According to DFT (r2SCAN), Cu2GeO5 (space group Pnma, no. 62) has a formation energy of -0.90 eV/atom.
At the DFT (r2SCAN) level, the (10-10) Hf4FeC3 surface (space group P63/mmc, no. 194) shows a surface energy of 1.89 J/m2.
At the hybrid DFT (HSE06) level, Ca2NbMoO6 (space group P21/c, no. 14) shows a theoretical least direct gap of 1.96 eV, a density of 5.01 g/cm³ and an energy above competing phases of 11 meV/atom.
According to DFT (r2SCAN), ScGa5As (space group P21/c, no. 14) has a volume of 20.0 Å³/atom.
At the DFT (r2SCAN) level, InThMo2N5 (space group P4/nmm, no. 129) shows a magnetic moment of 0.00 μB/atom.
According to DFT (r2SCAN), HfCrSn2 (space group Pmmm, no. 47) has a density of 9.31 g/cm³, an energy above competing phases of 172 meV/atom, a cohesive energy of 4.12 eV/atom and a states at Fermi level of 0.36 per eV per atom.
At the DFT (r2SCAN) level, Co8Ga (space group I4/mmm, no. 139) shows a largest atomic moment of 1.87 μB, a magnetisation of 1.63 T, a size of the spin polarisation at Fermi level of 52 % and a lead of parallel spins over the best other order of 193 meV per magnetic atom.
At the r2SCAN+U level, CoRh3O6 (space group R3) shows a density of 7.38 g/cm³, an energy above competing phases of 48 meV/atom and a states at Fermi level of 0.33 per eV per atom.
At the r2SCAN+rVV10 level, Mo3Bi (space group I4/mmm, no. 139) shows a density of 10.47 g/cm³, an energy above competing phases of 37 meV/atom, a cohesive energy of 5.10 eV/atom and a states at Fermi level of 0.53 per eV per atom.
According to hybrid DFT (HSE06), Mg2V3S5 (space group C2/m, no. 12) has a theoretical band gap of 3.14 eV.
At the G0W0 from r2SCAN level, Cs2TlInS4 (space group C2) shows a least direct gap by G0W0 from r2SCAN of 3.76 eV and an excess of the least direct gap over the band gap by G0W0 from r2SCAN of 0.00 eV.
According to the RPA on the bulk modulus (on r2SCAN's orbitals), Ag2ZnIn (space group Pmmn, no. 59) has a bulk modulus by the RPA of 88 GPa.
At the DFT (r2SCAN) level, MnHf2TaN5 (space group Cmc21) shows a largest atomic moment of 3.64 μB, a magnetisation of 0.00 T, a size of the spin polarisation at Fermi level of 0.00 % and a lead of parallel spins over the best other order of -11 meV per magnetic atom.
According to DFT (r2SCAN), ScPd2B (space group P6222, no. 180) has a theoretical band gap of 0.00 eV.
According to AMSET (on r2SCAN's bands), ZnIn2P2Te (space group Imm2) (light: sun, lifetime: 1, gap: HSE06, bands: semilocal) has a mobility of electrons in the cell of 1369.5 cm²/(V s) and a mobility of holes in the cell of 146.6 cm²/(V s).
According to DFT-PBEsol, the (102) surface of CaCoN (space group P42/mmc) has a work function of 3.52 eV.